Simulation summary

Crystal; Space group; System; Theory; Remark; Result; experiment
GeSSe; P2₁/m; -; DFT-LDA; doubtful; DOS within ~0.2 eV of EF 0.159 states/eV per atom; -
AuGaPAs; Pmm2; -; PET-OMat-S (machine-learned potential); -; "VRH shear modulus G 15.60 GPa; isotropic Young's modulus in the Voigt–Reuss–Hill (VRH) scheme 43.47 GPa; Poisson's ratio from the Hill-averaged bulk and shear moduli 0.394; polycrystalline P-wave velocity 3.601 km/s; transverse acoustic velocity vT in polycrystalline form 1.509 km/s; Debye temperature (elastic) 179.8 K"; -
MnFe2Ni9; Cmmm; +1.6% biaxial strain in the (001) plane, other dimensions held; MACE-MPA-0 (machine-learned potential); -; "total energy per atom referenced to zero strain 7.723 meV atom⁻¹; average of the two in-plane principal stresses (tension taken as positive) 6.576 GPa"; -
ordered Mg₀.₂Zn₀.₈O; C2/m; -1.5% biaxial (001) strain at constant perpendicular cell length; DFT (PBEsol); -; electron effective mass m* 0.23 m_e; -
SnPb5Si2; Cm; -; DFT (PBE); -; V/N 36 Å³/atom; -
ordered Si₀.₅Ge₀.₅O₂; I4̄m2; -; DFT (PBE); -; ΔHf -2.0 eV atom⁻¹; -
ordered InP₀.₅As₀.₅; P4̄m2; under uniaxial strain of +1.5% in the [001] direction; PET-OMAD-S (machine-learned potential); -; "total energy per atom referenced to zero strain 0.900 meV atom⁻¹; σ_uniaxial (tensile > 0) 0.752 GPa"; -
PdZr₃Ni₂Si₃; P3m1; -; SevenNet-0 (machine-learned potential); -; V/N 18 Å³/atom; -
AgCo₂Ni; Pmm2; at the lattice parameters of RhCo₂Ni; DFT (PBE); -; "DOS within ~0.2 eV of EF 1.118 states/eV per atom; mean carrier speed at the Fermi energy 2.442 10⁵ m/s; spin polarization near EF -69.79 %; maximum site-projected spin moment 1.742 Bohr magnetons"; -
MnSb₂Se₄; C2/m; magnetic ordering: ferromagnetic; rVV10; -; maximum site-projected spin moment 4.196 Bohr magnetons; -
rock-salt HgTe; -; initial structure: P3121; rSCAN; doubtful: the cell's symmetry or starting geometry may have kept it from a lower structure; ΔHf 0.0 eV atom⁻¹; HgTe (F-43m): formation enthalpy = -33.9 kJ/mol (298 K)
2H-Si; -; -; DFT (PBE); -; calculated lowest direct bandgap 0.975 eV; Si (Fd-3m): smallest direct gap = 3.4 eV (300 K)
CuGaW₂O₈; P2; biaxial ε∥ = +1.5%, (010) plane; DFT (PBE); -; "longest Ga–neighbour distance in the first coordination sphere 2.067 angstrom; strain along the (010) plane normal -1.450 %"; -
Al₃SbAs₂; P3m1; -; DFT (PBEsol); doubtful; "mean electronic dielectric constant ε∞ 10.69; direction-averaged n(0) 3.270"; -
Ga₂AlP₃; Imm2; -; DFT-LDA; doubtful; electron effective mass m* 0.36 m_e; -
SiO2; I41/amd; -; DFT-LDA; -; static relative permittivity 9; SiO2 (amorphous): static permittivity = 3.9 (298 K)
Cs₂Mn₄O₉; I4̄2d; -; DFT (r2SCAN); -; net magnetic moment μ 0.8 μB/atom; -
Mg₅CdO₆; C2/m; biaxial ε∥ = +1.5%, (001) plane; DFT-LDA; -; calculated bandgap energy 2.7 eV; -
CoCu; P-6m2; -; DFT (PBEsol); -; V/N 11 Å³/atom; -
Fe₆PtNi; P6̄m2; -; BLYP; doubtful: it includes the strain energy of another functional's geometry; ΔHf 0.2 eV atom⁻¹; -
B2 MgAg; -; +1.5% biaxial (111) strain at constant perpendicular cell length; SevenNet-0 (machine-learned potential); -; lowest zone-center optical phonon frequency (negative if imaginary) 159.4 cm-1; -
InS; Pnma; -; MACE-MPA-0 (machine-learned potential); -; energy relative to the Pnnm phase 53.71 meV atom⁻¹; -
NaBiTi₂O₆; R3; +1.6% [0001] uniaxial strain, lateral dimensions fixed; DFT (r2SCAN); -; static relative permittivity 76; unstrained Bi0.5Na0.5TiO3 (alloy, perovskite, rhombohedral, R3c): static permittivity = 705 (ceramic, 298 K, at 100 kHz, 95% dense, LCR meter)
Ba₂HgCuO₄; P4/mmm; biaxial ε∥ = +0.8%, (100) plane; DFT (PBEsol); -; V/N 18 Å³/atom; -